Cs2MgH4 (I4/mmm), +0.8% [100] uniaxial strain by r2SCAN -> minimum optical phonon frequency ω_min at the Γ point (imaginary modes negative) 61.12 cm^-1
GeVCSn (Cc), 5 GPa by r2SCAN -> minimum optical phonon frequency ω_min at the Γ point (imaginary modes negative) 66.34 cm^-1
R-niobia, +1% [010] uniaxial strain by PBEsol -> minimum optical phonon frequency ω_min at the Γ point (imaginary modes negative) 119.8 cm^-1, one-third of the trace of the high-frequency dielectric tensor 5.263, n_avg (long-wavelength limit, mean over directions) 2.294 [observed: unstrained Nb2O5 (B, C2/c): refractive index = 2.64 (at 632.8 nm)]
Ba2CuSe3 (Immm) by HSE06 -> minimum optical phonon frequency ω_min at the Γ point (imaginary modes negative) 50.73 cm^-1
Pt2AgAu (P2/m), (001) biaxial strain, ε = +2% by PBEsol -> minimum optical phonon frequency ω_min at the Γ point (imaginary modes negative) 74.76 cm^-1
Li2SiSe3 (Imm2), using the Li2GeSe3 cell parameters by B3LYP -> minimum optical phonon frequency ω_min at the Γ point (imaginary modes negative) 69.22 cm^-1
rhombohedral Ba2BiTaO6, 5 GPa by PBEsol -> minimum optical phonon frequency ω_min at the Γ point (imaginary modes negative) 24.40 cm^-1, one-third of the trace of the high-frequency dielectric tensor 5.692, n_avg (long-wavelength limit, mean over directions) 2.386, birefringence n∥ − n⊥ relative to the optic axis -0.031
NbVW (Imma) by HSE06 -> minimum optical phonon frequency ω_min at the Γ point (imaginary modes negative) 147.3 cm^-1
Mg2NaAlTe4 (I-42m) by PET-OMAD-S (machine-learned potential) -> minimum optical phonon frequency ω_min at the Γ point (imaginary modes negative) 36.45 cm^-1
B3As2Sb (I-4m2), at 10 GPa by PBEsol -> minimum optical phonon frequency ω_min at the Γ point (imaginary modes negative) 131.0 cm^-1, average κL at 300 K 325.7 W m-1 K-1, κL perpendicular to c at 300 K 387.2 W m-1 K-1, isotopically pure lattice thermal conductivity κ_pure at 300 K, averaged over x, y and z 377.6 W m-1 K-1
MnCo (Pmma), +1% equibiaxial strain in (001), other strain components zero by HSE06 -> minimum optical phonon frequency ω_min at the Γ point (imaginary modes negative) 156.4 cm^-1
In3GaSe3S (Cm) by rVV10 -> minimum optical phonon frequency ω_min at the Γ point (imaginary modes negative) 41.48 cm^-1
Ba4Ge2SeS7 (P1) by PBEsol -> minimum optical phonon frequency ω_min at the Γ point (imaginary modes negative) 41.14 cm^-1, one-third of the trace of the high-frequency dielectric tensor 5.502, n_avg (long-wavelength limit, mean over directions) 2.345
Cd3Hg2S4Te (R3m) by PET-MAD-S 1.6 (machine-learned potential) -> minimum optical phonon frequency ω_min at the Γ point (imaginary modes negative) 20.11 cm^-1
BaCaAg2Sn2 (Imm2), (100) biaxial strain, ε = -0.75% by MACE-MPA-0 (machine-learned potential) -> minimum optical phonon frequency ω_min at the Γ point (imaginary modes negative) 44.14 cm^-1
Al5P2AsN2 (I-4m2), 1.5 GPa by LDA -> minimum optical phonon frequency ω_min at the Γ point (imaginary modes negative) 72.88 cm^-1, one-third of the trace of the high-frequency dielectric tensor 8.082, n_avg (long-wavelength limit, mean over directions) 2.843, birefringence n∥ − n⊥ relative to the optic axis 0.098
MgZnS2 (I-42d) by PET-OMat-S (machine-learned potential) -> minimum optical phonon frequency ω_min at the Γ point (imaginary modes negative) 97.37 cm^-1
Rb2OsO2F4 (C2/m), +0.75% shear strain between [010] and [100] by PBEsol -> minimum optical phonon frequency ω_min at the Γ point (imaginary modes negative) 62.72 cm^-1
lanthanum tantalate (I4_1/a), (001) biaxial strain, ε = +3.6% by HSE06 -> minimum optical phonon frequency ω_min at the Γ point (imaginary modes negative) 86.62 cm^-1
Cs2NaIrCl6 (Fm-3m), -0.8% [110] uniaxial strain by r2SCAN+D3(BJ) -> minimum optical phonon frequency ω_min at the Γ point (imaginary modes negative) 55.01 cm^-1, one-third of the trace of the high-frequency dielectric tensor 3.136, n_avg (long-wavelength limit, mean over directions) 1.771
Ga4N3Sb (Pm) by HSE06 -> minimum optical phonon frequency ω_min at the Γ point (imaginary modes negative) 75.07 cm^-1
B4P2AsSb (P-4m2) by PET-MAD-S 1.6 (machine-learned potential) -> minimum optical phonon frequency ω_min at the Γ point (imaginary modes negative) 129.7 cm^-1
ZnAl2SiN4 (Pm) by r2SCAN -> minimum optical phonon frequency ω_min at the Γ point (imaginary modes negative) 160.7 cm^-1
GeSiC (P3m1) by PET-OMat-S (machine-learned potential) -> minimum optical phonon frequency ω_min at the Γ point (imaginary modes negative) 109.3 cm^-1